Simulation summary

| compound | symmetry | case | functional | result |
|---|---|---|---|---|
| LiAgCo2O4 | C2/m | - | PBEsol | bulk modulus 146 GPa |
| SnCuAg2 | P2_1/m | (010)-oriented surface, t_film = 6.9 Å | PBEsol | work function 4.55 eV |
| defect chalcopyrite HgGa2Se4 | I-4 | Bi substituting for Se, 12.5% Bi | LDA | calculated gap between filled and empty levels 0.000 eV |
| güggenite (Cu2MgO3) | - | (100)-oriented surface, t_film = 4.0 Å | MACE-MPA-0 (machine-learned potential) | surface energy 0.83 J/m2 |